DFT results

a nitrogen dangling bond with three Ga neighbours plus an added F atom, near the interface of SiO2 grown on the polar faces of Al0.25Ga0.75N (1.1 Å into the Al0.25Ga0.75N from interface 2, the N face, (000-1), of Al0.25Ga0.75N against SiO2) was studied in r2SCAN (remark: one site in one model; a lower structure may be missing; the passivant doesn't stay bonded at the defect; the defect moves or rebonds away from this site; the same calculation in HSE06 missed its lab check), where its transition level above valence band of Al0.25Ga0.75N (-1/-2) equals 1.96 eV.